Computed values

| Crystal | Space group | Case | Theory | Remark | Result |
|---|---|---|---|---|---|
| Si2H6* → 2SiH3* step on Si-terminated Mo3Si(110) + 7.4 Br/nm² | - | A = 1.35 nm² | rev-vdW-DF2 | the saddle has no imaginary mode on a rigid slab; the layer rearranges into a higher form than its reference, and a lower one may exist; the saddle is mainly another motion than the bond's breaking | breaking Si–Si bond length in the transition state 3.42 angstrom; net Bader charge of the adsorbate at the transition state -0.18 e; zero-point energy correction to the forward activation energy 0.02 eV |
| CaF2 | Fm-3m | Au on Ca's site | DD-RSH-CAM | this method missed its lab check on levels | emission bandwidth at 300 K for hole capture by a center of charge -1 0.91 eV |
| amorphous GeS2 | - | reaction S-S + NH3 → S-NH2 + H-S of one molecule with one S-S bond, at one 2.05 Å bond picked for a low transition state and for a low product, with the attacked S bonded to 1 S and 1 Ge, and the leaving S to 1 S and 1 Ge at an angle of 104° to the bond, in the product | r2SCAN+rVV10 | a learned potential made the glass; other bonds change too | Bader effective charge of the S being attacked 0.04 e; Bader charge q(S) of the leaving atom -0.31 e; partial charge (Bader) on the molecule's N -1.24 e; net atomic charge of the transferred H from Bader analysis 0.00 e |
| NiSi2 | #225 | W randomly substituted for Ni, 36% of Ni sites, equivalent to 12.1 per 100 total lattice sites | r2SCAN on PBEsol geometries | many defects may have changed form on relaxing; a cell changed shape, which a film might not allow; not fully relaxed | electronic density of states at the Fermi energy, N(EF) 0.26 states/(eV atom) |